Simulation summary

Within optB88-vdW//rev-vdW-DF2, Ta(NH2)Cp(CO)2 adsorbed on N-terminated ε-TaN(10-11) (remark: the same calculation in rev-vdW-DF2 missed its lab check) is found to have a reaction energy of formation from solid tantalum and the gases CH4, H2O, NH3 and H2 of 3.36 eV.

the reaction H2* + I* → HI* + H* on Al/Cu-terminated θ-CuAl2(101) was studied in RPBE//rev-vdW-DF2, where its E_a relative to separately adsorbed reactants equals 1.36 eV.

Within TASK on r²SCAN geometries, the F-43m BP host with sulfur incorporated at 1.56% of the phosphorus lattice positions (6.7×10²⁰ cm⁻³) (periodic array of neutral dopants, at the undoped r2SCAN lattice, no spin-orbit coupling) (remark: the same calculation in HSE06 missed its lab check) is found to have a computed E_g(charged) − E_g(neutral) for the undoped host with as many extra electrons in jellium of -0.010 eV, an optical mass of the pristine host at the same free-electron density with compensating jellium of 0.352 mₑ and an unscreened Drude plasma energy with the dopants replaced by jellium at the same free-electron density of 1.62 eV.

Within rev-vdW-DF2//r²SCAN+rVV10, the etch step (*Si)2SiBr2 + Br(g) → (*Si)SiBr3 + *Si• (Br• breaking the Si-Si back bond; once the site has reacted with 1 HBr) on H-terminated Si(100)-(2×1), one H per dimer atom (1.18 nm² cell) (remark: not checked against measurements; the path was followed in a higher electronic state; without the halogen atom's spin-orbit coupling) is found to have a ΔE_rxn (separated reactants → product) of -1.31 eV.

Within HSE06, a vacancy of Ge next to a vacancy of Ge in diamond-cubic Ge (space group Fd-3m) (net spin 2 μB at charge -2 and 1 μB at charge -3) (remark: the spin is unsure; a lower electronic state was found; less sure for a partly filled level) is found to have a charge-state transition level (2-/3-) referenced to the VBM of 0.51 eV and a charge-state transition level (2-/3-) under the CBM of 0.28 eV.

cyclo[C(CH2)CHCHCHCH] adsorbed on Ir(100) was studied in optB88-vdW//rev-vdW-DF2 (remark: the same calculation in rev-vdW-DF2 missed its lab check on binding energies), where its harmonic free energy of adsorption at 10 Pa and 200 °C equals -2.69 eV, its harmonic free energy of adsorption at 10 Pa and 300 °C equals -2.39 eV and its harmonic free energy of adsorption at 10 Pa and 400 °C equals -2.10 eV.

An O atom (in O2; bonded to O, and to Ga of the surface) of reacted O3 (split into O2 (on As and Ga) and O (on As and Ga)) on bare In0.5Ga0.5As(110) (coverage 0.69 per nm²) was studied in r²SCAN ΔSCF on r²SCAN+rVV10 geometries (remark: not checked against measurements; the alloy is an ordered stand-in; other products may be lower), where its initial-state part of the O 1s shift (relative to O bonded to 2 O in gaseous O3) equals -6.84 eV.

Within rev-vdW-DF2, *MoNF5 + *H → *MoNF4 + *HF over Mo/N-terminated β-phase Mo2N(001) (remark: this method missed its lab check; the program warned about an electronic state; the path's real top is probably higher; only an estimate, as no saddle converged) is found to have an E_a relative to separately adsorbed reactants of 1.31 eV.

Within r²SCAN+rVV10, a bilayer of GaSe-type Ga2SeTe (Se-Ga-Ga-Te from the bottom) on ZrSe2 with its upper layer shifted 5/12 of the cell's long diagonal from AbC CbbC stacking (sites lettered from the bottom, anions in capitals, strained to a common lattice, AbC AccA is at 1/3) (remark: not checked against measurements) is found to have an energy relative to AbC AccA stacking of 10.18 meV per unit cell, a vdW gap d_vdW (atomic plane to atomic plane) of 3.245 Å and an electrostatic potential of the top vacuum region relative to the bottom one of 391.7 mV.

Within CCSD(T)//ωB97X-D3(BJ), the gas-phase ion-pair formation e⁻ + AuCl(PMe3) → Au(PMe3)⁺ + Cl⁻ + e⁻ (remark: not checked against measurements) is found to have a thermodynamic threshold energy at 0 K of 6.73 eV.

Within r²SCAN+rVV10, the removal of one surface atom as ZrF4(g) on ZrN (100) surface, bare before adsorption, with 14.3 × 10¹⁴ F atoms/cm² adsorbed (0.84 nm² cell) (remark: not checked against measurements; a rebuilt layer, which a real surface needn't reach; an upper bound; the slab may be too thin) is found to have a removal energy at the easiest site found, with any ligands taken from the surface of 3.83 eV.

A freestanding 0.2-nm-thick (100)-oriented thin film of Nb3Al (space group Pm-3n, No. 223) (1 atomic layer, both faces Al/Nb-terminated) was studied in r²SCAN (remark: not checked against measurements; magnetic here, unlike the bulk, perhaps spuriously), where its per-atom excess energy E_exc vs. bulk (0 K, extra atoms vs. Al metal) equals 2.627 eV/atom and its 0 K surface excess energy per nominal area with a metallic Al reservoir for off-stoichiometric atoms equals 2.33 J m-2.